First-principles data

GeTiZn (Cmcm) by DFT-r2SCAN → bulk modulus 108 GPa
titanium digermanide (P6_222) by DFT-r2SCAN → formation energy -0.38 eV/atom
Fe2RuBe2Si3 (P4/mmm), (111) surface, no spin by DFT-r2SCAN → surface energy 2.11 J/m2
Cu3GeTe2 (P6_3/mmc) by DFT-r2SCAN → calculated band gap 0.00 eV
ordered Cd0.25Zn0.75Te (I-42m) by DFT-r2SCAN → calculated band gap 1.56 eV
ZrO(SeO3) (P21/m) by r²SCAN+D4 → volume 14.3 Å³/atom
C2LiMgO3TaTi2 (P3m1) by DFT-r2SCAN → density 6.18 g/cm³, energy above competing phases 50 meV/atom, cohesive energy 6.49 eV/atom, states at Fermi level 0.15 per eV per atom
Al4N8Si3 (P3m1) by DFT-HSE06 → calculated least direct gap 3.74 eV
N16Sc15Zn (Im-3m) by DFT-r2SCAN → density 4.42 g/cm³, energy above competing phases 50 meV/atom, cohesive energy 6.32 eV/atom, states at Fermi level 0.23 per eV per atom
AgScTe2 (P-3m1) by r²SCAN+rVV10 → volume 26.0 Å³/atom
Heusler Ru2TaAl (Fm-3m) by Meep, on r²SCAN → wire-grid extinction ratio at 248 nm 31.1 dB, wire-grid transmittance at 248 nm 52 %
Ga2LaNi (Cmcm) by DFT-r2SCAN → magnetic moment 0.00 μB/atom